First-principles data

When Cl_{P} in zincblende indium(III) phosphide [F-43m] (neutral, off-site Cl, vacancy–interstitial-like, defect concentration 1×10²⁰ cm⁻³, 300 K, RTA) is calculated with HSE06 (partly with r2SCAN force constants) + T-matrix and Boltzmann transport (remark: the same calculation in r2SCAN missed its lab check; rough, as an atom is too loosely held to be harmonic), the frequency below which phonons contribute 50% of κ_L is 0.74 THz and the phonon mean free path at 50% cumulative thermal conductivity is 430 nm.
When Cr_{Zn} in B4 zinc(II) oxide (charge state +2, 2 unpaired electrons, free-carrier scattering neglected, defect concentration 1 × 10²⁰ cm⁻³, T = 300 K, RTA) is calculated with HSE06 (partly with r2SCAN force constants) + T-matrix and Boltzmann transport (remark: the same calculation in r2SCAN missed its lab check on dopants that give free carriers; the defect's scattering is probably a little low; leaves out scattering by the defect's spin or reorientation), the frequency below which phonons contribute 50% of κ_L is 1.8 THz and the phonon mean free path at 50% cumulative thermal conductivity is 190 nm.
We ran HSE06 (partly with r2SCAN force constants) + T-matrix and Boltzmann transport on Mn on In's site in zinc-blende InAs [F-43m] (charge -1, 5 unpaired electrons, no free-carrier scattering, 1e20 defects/cm³, 300 K, relaxation-time approximation) (remark: the same calculation in r2SCAN missed its lab check on dopants that give free carriers; the defect's scattering is probably a little low; leaves out scattering by the defect's spin or reorientation; the change in the bonds probably reaches beyond the atoms calculated) and found that its frequency below which phonons contribute 50% of κ_L is 1.0 THz and its phonon mean free path at 50% cumulative thermal conductivity is 430 nm.
When Pt_{Al} in wurtzite aluminum nitride (charge state +1, 2 unpaired electrons, free-carrier scattering neglected, defect concentration 1 × 10²⁰ cm⁻³, T = 300 K, RTA) is calculated with PBEsol (partly with r2SCAN force constants) + T-matrix and Boltzmann transport (remark: the same calculation in r2SCAN missed its lab check on dopants that give free carriers; the defect's scattering is probably a little low; leaves out scattering by the defect's spin or reorientation), the frequency below which phonons contribute 50% of κ_L is 6.6 THz and the phonon mean free path at 50% cumulative thermal conductivity is 53 nm.
When Rh_{Ge} in zincblende GeSi (ordered model, q = 0, 1 unpaired electron(s), 1×10²⁰ cm⁻³ defects, T = 300 K, RTA) is calculated with PBEsol (partly with r2SCAN force constants) + T-matrix and Boltzmann transport (remark: the same calculation in r2SCAN missed its lab check; leaves out scattering by the defect's spin or reorientation; rough, as its electronic state depends on the k-points; the real, disordered material conducts heat much less well), the frequency below which phonons contribute 50% of κ_L is 2.2 THz and the phonon mean free path at 50% cumulative thermal conductivity is 110 nm.
We ran r2SCAN + T-matrix and Boltzmann transport on Li_{Si} in 3C-silicon carbide [F-43m] (charge state -1, 2 unpaired electrons, free-carrier scattering neglected, defect concentration 1 × 10²⁰ cm⁻³, T = 300 K, RTA) (remark: this method missed its lab check on dopants that give free carriers; the defect's scattering is probably a little low; leaves out scattering by the defect's spin or reorientation; may not be converged in the phonon mesh; rough, as its electronic state depends on the k-points) and found that its frequency below which phonons contribute 50% of κ_L is 2.7 THz and its phonon mean free path at 50% cumulative thermal conductivity is 1000 nm.
When Ni_{C} in cubic diamond (carbon) (charge state +2, free-carrier scattering neglected, defect concentration 1 × 10²⁰ cm⁻³, T = 300 K, RTA) is calculated with HSE06 (partly with r2SCAN force constants) + T-matrix and Boltzmann transport (remark: the same calculation in r2SCAN missed its lab check on dopants that give free carriers; from a small supercell, whose images affect the defect strongly), the frequency below which phonons contribute 50% of κ_L is 9.7 THz and the phonon mean free path at 50% cumulative thermal conductivity is 330 nm.